| formula | symmetry | system | method | remark | result |
|---|---|---|---|---|---|
| Sc4SiS2 | No. 63 | - | r²SCAN | - | shear modulus 52 GPa; Young's modulus 132 GPa |
| sodium copper oxide Na4CuO3 | No. 9 | - | r²SCAN+U+rVV10 | - | formation energy -1.28 eV per atom |
| SrCaO2 | P4/mmm | - | derived from diffusion Monte Carlo on cohesion (with LDA's fixed nodes) and from the RPA on formation and cohesion (on r²SCAN's orbitals) | - | shortfall of the RPA's cohesive energy 0.21 eV per atom |
| TeSe | P1 | - | diffusion Monte Carlo on cohesion (with LDA's fixed nodes) | - | cohesive energy by diffusion Monte Carlo 2.49 eV per atom |
| KBaI3 | R3c | - | r²SCAN+rVV10 | - | volume 50.8 Å³ per atom |
| lanthanum hafnium nitride LaHf3N4 | No. 194 | (0001)-oriented surface | r²SCAN | - | work function 3.10 eV |
| bismuth zirconium oxide BiZrO4 | No. 2 | - | r²SCAN | the crystal is unstable | energy to give off O2 -1.57 eV per molecule |
| intermetallic HfNb6Mo2 | No. 12 | (201)-oriented surface | r²SCAN | - | surface energy 2.51 J/m² |
| cesium copper tantalum selenide Cs2CuTaSe4 | No. 70 | start: r²SCAN | GW (G₀W₀@r²SCAN) | - | calculated band gap 3.20 eV |
| intermetallic Ti3Zn | No. 221 | - | r²SCAN | - | net magnetic moment 0.00 μB per atom |
| intermetallic Lu5Pt4 | No. 62 | - | r²SCAN | - | shear modulus 24 GPa; Young's modulus 68 GPa |
| NaAu4F5 | I4/m | - | r²SCAN+rVV10 | - | formation energy -1.03 eV per atom |